C₁₆H₂₀N₁₀O₄S₂Zn [P-1] by r2SCAN+rVV10 -> Bader volume averaged over Zn sites 9.2 Å^3, Bader volume averaged over C sites 9.1 Å^3, Bader volume averaged over O sites 17.3 Å^3, Bader volume averaged over N sites 14.9 Å^3, Bader volume averaged over H sites 4.4 Å^3, Bader volume averaged over S sites 32.4 Å^3
La4BiSbAs2 [P2/m] by r2SCAN+rVV10 -> single-crystal elastic constant C44 52.3 GPa, single-crystal elastic constant C55 52.0 GPa, single-crystal elastic constant C66 37.2 GPa, single-crystal elastic constant C15 -18.0 GPa, single-crystal elastic constant C25 18.2 GPa, single-crystal elastic constant C35 0.1 GPa
InZn₄Se₅ [R3m] by r2SCAN+rVV10 -> D(EF) 0.099 per eV per atom
In₄AgCu [I4/mcm] by DFT (r2SCAN) -> Fermi-level DOS projected onto Cu 3d orbitals (per eV per Cu atom) 0.077, Fermi-level DOS projected onto Ag 4d orbitals (per eV per Ag atom) 0.050, Fermi-level DOS projected onto In 5s orbitals (per eV per In atom) 0.093, Fermi-level DOS projected onto In 5p orbitals (per eV per In atom) 0.32